First-principles data

When Pd3Sn(100) [Pm-3m]/SrHfO3(010) [Pnma] is calculated with r²SCAN+rVV10 (remark: this method failed a lab check: work of separation), the ideal work of separation (W_sep) is 1.75 J/m2. When TaN(100) [Fm-3m]/KMgF3(100) [Pm-3m] is calculated with r²SCAN+rVV10 (remark: this method failed a lab check: work of separation), the ideal work of separation (W_sep) is 0.688 J/m2. When Ir4Si5(001) [P21/m]/MgBr2(0001) [P-3m1] is calculated with r²SCAN+rVV10 (remark: this method failed a lab check: work of separation), the ideal work of separation (W_sep) is 0.228 J/m2. When Al(100) [Fm-3m]/CaSe(100) [Fm-3m] is calculated with r²SCAN+rVV10 (remark: this method failed a lab check: work of separation), the ideal work of separation (W_sep) is 0.559 J/m2. When TbN(100) [Fm-3m]/Rb2PtS2(001) [Immm] is calculated with r²SCAN+rVV10, the ideal work of separation (W_sep) is 0.410 J/m2, the shortest interfacial contact distance is 2.83 Å and the interface dipole (ID) is 2.18 eV. When ZrN(100) [Fm-3m]/CuTe(001) [Pmmn], lattice match 2 is calculated with r²SCAN+rVV10, the ideal work of separation (W_sep) is 1.10 J/m2, the shortest interfacial contact distance is 3.05 Å and the contact potential Vc is -2.49 eV. We ran r²SCAN+rVV10 on Pt(111) [Fm-3m]/Ga2O3(0001) [R-3c] (remark: this method failed a lab check: work of separation) and found that its ideal work of separation (W_sep) is 1.58 J/m2. We ran r²SCAN+rVV10 on V2AlC(0001) [P63/mmc]/ZnS(110) [F-43m], lattice match 3 (remark: this method failed a lab check: work of separation) and found that its ideal work of separation (W_sep) is 2.62 J/m2. When Pm-3m CoGa(110) on Fm-3m SrO(100) is calculated with r²SCAN+rVV10 (remark: this method failed a lab check: work of separation), the ideal work of separation (W_sep) is 0.781 J/m2. When R-3m PtCoO2(0001) on R-3c Al2O3(11-23), fit 2 is calculated with r²SCAN+rVV10 (remark: this method failed a lab check: work of separation), the ideal work of separation (W_sep) is 2.91 J/m2. We ran r²SCAN+rVV10 on RbNdO2(0001) [R-3m]/KLaO2(0001) [R-3m], lattice match 3 and found that its ideal work of separation (W_sep) is 1.43 J/m2, its shortest interfacial contact distance is 2.89 Å and its interface dipole (ID) is -0.0645 eV. We ran r²SCAN+rVV10 on C2/m SrBi2O4(100) on R-3m NaScO2(10-14) and found that its ideal work of separation (W_sep) is 0.364 J/m2, its shortest interfacial contact distance is 2.40 Å and its interface dipole (ID) is -0.211 eV.